First-principles data

Calculations on ordered Mg0.5Hg0.5S (P-4m2) with r2SCAN+rVV10 yield a K0 of 61 GPa.
Calculations on Sr3Si2As4 (C2/c) with Boltzmann equation in r2SCAN yield an off-diagonal share of the lattice thermal conductivity at 300 K from r2SCAN Boltzmann transport of 6.41 %, a r2SCAN Boltzmann-transport lattice thermal conductivity anisotropy (highest/lowest direction) at 300 K of 1.44, a r2SCAN BTE phonon thermal conductivity κph in the direction of poorest heat conduction at 300 K of 2.66 W/m·K, an average phonon linewidth-to-frequency ratio at 300 K from the Boltzmann transport equation with r2SCAN of 1.03 %, an isotropic average of the lattice thermal conductivity tensor at 300 K (Boltzmann transport, r2SCAN meta-GGA) of 3.15 W/m·K and a r²SCAN κl,avg at T = 300 K and grain size d = 50 nm of 1.9 W/m·K.
Calculations on pyrite-type ZnSe2 (Pa-3) with r²SCAN yield a BTE-calculated LTC along the a axis at 300 K using r2SCAN of 1.43 W/m·K, a BTE-calculated b-direction phonon thermal conductivity κph at 300 K in r2SCAN of 1.43 W/m·K, a lattice thermal conductivity along [001] at 300 K obtained by solving the BTE with r2SCAN force constants of 1.43 W/m·K, a Λ at κ_cum/κL = 0.5 (r2SCAN phonon BTE, 300 K) of 11.2 nm, an average LTC at 300 K excluding isotope scattering, from r2SCAN Boltzmann transport calculations of 1.43 W/m·K and a 4-phonon to total scattering rate ratio for heat-carrying modes (phonon BTE, r2SCAN, 300 K) of 12.2 %.
With Boltzmann equation in r2SCAN+rVV10, we obtain for Ba4GeP4 (P-43n) an off-diagonal share of the lattice thermal conductivity at 300 K from r2SCAN Boltzmann transport of 12.85 %, a r2SCAN Boltzmann-transport lattice thermal conductivity anisotropy (highest/lowest direction) at 300 K of 1.00, a r2SCAN BTE phonon thermal conductivity κph in the direction of poorest heat conduction at 300 K of 2.38 W/m·K, an average phonon linewidth-to-frequency ratio at 300 K from the Boltzmann transport equation with r2SCAN of 2.54 % and an isotropically averaged lattice contribution to the thermal conductivity at 300 K (vdW-corrected r2SCAN) of 2.38 W/m·K.
With r²SCAN, we obtain for LaCu9Ga2 (I4_1/amd) a calculated band gap of 0.00 eV.
Calculations on ordered Hf0.75Ti0.25C (R-3m) with r2SCAN, for the best-conducting or the mean polarisation (remark: above a zero of ε1 at 1.07 eV that is too damped to count) yield a lowest plasmon resonance energy (max-conductivity or avg. polarization) of 21.79 eV.
With r²SCAN, we obtain for Sr2Pt2Cu (Immm) a K0 of 77 GPa.
With G0W0 with spin-orbit coupling, we obtain for SiAs4Se8 (F-43m) a calculated band gap of 1.06 eV.
Calculations on the (11-2) Dy2RhGa3 surface (Cm) with r²SCAN yield a γ_surf of 1.22 J m-2.
Calculations on TcNi2 (Immm) with r²SCAN yield a net spin moment of 0.00 μ_B/atom.
With r2SCAN+U, we obtain for Hg2WO4 (C2/c) (temperature: 900, carriers: holes, doping: 19) a ratio of the maximum p-type power factor along the best axis to the worst-axis power factor at the same carrier concentration (AMSET, 900 K) of 3.9, a dimensionless figure of merit at 900 K, optimized over hole concentration, for an assumed phonon thermal conductivity of 0.25, a DP constant for holes of 4.1 eV, an ion-clamped dielectric constant passed to AMSET of 5.6 and a relative permittivity εr (static, AMSET input) of 16.0.
Calculations on Cu4BiP10 (R3m) with r²SCAN yield a ratio of the second-largest to the largest principal plasma energy of 1, a planar-surface αs of 60 %, a visible light transmittance of a film 200 nm thick of 0.00 %, a quasi-static Q_LSPR (−ε1/ε2) at 555 nm of 0.00, a reflectivity at 555 nm of 38 % and a 555 nm reflectivity contrast between light polarizations of 2 points.